First-principles data

Calculations on an O atom (in OH; bonded to H, and to Si of the surface) of reacted acetic acid (split into C2H3O (on Co and Si) and OH (on Si)) on CoSi₂(111) (bare, Si-Co-Si termination) (coverage 0.91 per nm²) with PBEsol ΔSCF on r2SCAN+rVV10 geometries (remark: not checked against measurements; other products may be lower) yield a ΔBE(O 1s) vs. O bonded to H and C in AcOH(g), bare-surface work function added of -3.65 eV. Calculations on an adlayer of NiCp on Ni(111) (1.32 nm² cell) with r2SCAN+rVV10//rev-vdW-DF2 (remark: not checked against measurements; lies above a mixture of thinner and denser layers in rev-vdW-DF2; its magnetic state may differ from rev-vdW-DF2's) yield an E_f per adsorbate at 2.3 nm⁻² (average, referenced to Ni(s), CH₄(g) and H₂(g)) of 5.78 eV. With CCSD(T)//ωB97X-D3(BJ), we obtain for the gas-phase dissociative electron attachment e⁻ + BCl2(NMe2) → BCl(NMe2) + Cl⁻ (remark: not checked against measurements) a thermochemical threshold at 0 K of 1.60 eV. Calculations on gaseous HfOCl2 (name: dichlorooxohafnium) with binary-encounter-Bethe (BEB) theory on Hartree-Fock orbitals with an ωB97M-V threshold (remark: not checked against measurements; Hartree-Fock's electronic state may differ from DFT's) yield a total EI cross section (12 eV) of 0.0812 Å², a total EI cross section (15 eV) of 1.12 Å², a total EI cross section (20 eV) of 3.91 Å², a total EI cross section (30 eV) of 7.44 Å², a total EI cross section (50 eV) of 10.4 Å² and a total EI cross section (70 eV) of 11.1 Å². With LAK on r2SCAN geometries, we obtain for a Zn atom (bonded to 4 O at 1.92 to 2.05 Å) in amorphous In-Ga-Zn oxide (In:Ga:Zn = 1:1:2) (defect-free, quenched sample 5) (remark: such values missed their lab check; a learned potential made the glass) a ⁶⁷Zn quadrupole coupling C_Q (eQV_zz/h) of -20.5 MHz. Calculations on the reaction OctSH → C8H17S* + H* (by S-H scission; OctSH = 1-octanethiol) on clean W(110) (1.48 nm² cell) with RPBE//r2SCAN+rVV10 (remark: not checked against measurements) yield a reaction energy from the separated reactants to the adsorbed products of -1.96 eV. With HSE06 on r2SCAN geometries, we obtain for a Ga atom (bonded to 4 O; 3.99 Å from the defect) at an O vacancy holding one H (charge -1; as H on metal; the missing O was bonded to 2 In and 1 Ga; nearest metals Ga at 1.6 Å, In at 1.9 Å, In at 2.3 Å, In at 3.2 Å and Zn at 3.3 Å) in amorphous In-Ga-Zn oxide (In:Ga:Zn = 1:2:1) (remark: such values missed their lab check; a learned potential made the glass; metals trap two of the electrons, and in HSE06 such forms are almost never as stable as charge +1; the sign means little, as η is near 1) a nuclear quadrupole coupling constant C_Q of ⁷¹Ga of -16.1 MHz. With transition-state theory on ωB97M-V//r2SCAN+rVV10, we obtain for the reaction SiH2* → Si* + H2(g) (elimination from an adsorbed fragment; the group's H leaves with one of its own H atoms) bridging neighbouring atoms of two dimers in one row (Ge and Ge) on germanium monolayer on silicon (001)-(2×1), hydrogen-passivated away from the reaction site (2.36 nm² cell) (remark: not checked against measurements) a log₁₀ of the first-order rate constant for barrier crossing at 400 °C, in s⁻¹ of -1.7, a log₁₀ of the first-order rate constant for barrier crossing at 600 °C, in s⁻¹ of 1.8, a log₁₀ of the first-order rate constant for barrier crossing at 800 °C, in s⁻¹ of 4.0 and a log₁₀ of the first-order rate constant for barrier crossing at 1000 °C, in s⁻¹ of 5.6. With rev-vdW-DF2//r2SCAN+rVV10, we obtain for the reaction MoO2Cl2 → MoO2Cl* + Cl* at a full inhibitor layer of butanoic acid (bound by nPrCOOH → C4H7O* + O* + ½ H2; 3.9 per nm²), less one molecule per cell, on clean Mo(110) (1.54 nm² cell) (remark: not checked against measurements) a reaction energy from the separated reactants to the adsorbed products of -2.01 eV. With HSE06, we obtain for a Ti_Si-Hᵢ pair in β-Si₃N₄ (P6₃/m) (charge 0, spin 1/2, about Cs symmetry, nucleus: Si with 4 N at 1.67 to 1.74 Å, 3.2 Å from the atom with the most spin) (remark: the isotropic part lacks core polarization) an A_iso(²⁹Si) of -31.9 MHz and a ²⁹Si dipolar hyperfine coupling T (A∥ = a_iso + 2T) of -1.93 MHz. Calculations on t-HfO₂:Ca (P42/nmc) with 9.38% Ca on the cation sublattice and 4.69% charge-compensating V_O on the O sublattice (stress-free, one quasi-random Hf29Ca3O61 cell) with r2SCAN+rVV10 (remark: the tetragonal cell is distorted, and is tetragonal only on average; nearer to cubic than to tetragonal) yield an average effective coordination number of Ca of 6.6, an average bond distance of Ca to its bonded neighbors of 2.363 Å, an average effective coordination number of Hf of 6.7, an average bond distance of Hf to its bonded neighbors of 2.133 Å, an average effective coordination number of O of 3.5 and an average bond distance of O to its bonded neighbors of 2.142 Å. Calculations on gaseous TiCl3(NH2)⁺ (doublet, cation of: amidotrichlorotitanium) with ωB97X-D3(BJ) yield a charge on the Ti atom from Hirshfeld population analysis (HPA) of 0.56 e, a Hirshfeld (stockholder) charge of each Cl atom of 0.01 e, a net Hirshfeld charge on the amido (NH2) group of 0.41 e, a Hirshfeld Nα − Nβ for the Ti atom of 0.00, a lowest Hirshfeld atomic spin density among the Cl atoms of 0.01 and a maximum Hirshfeld spin population ρs(Cl) of 0.06.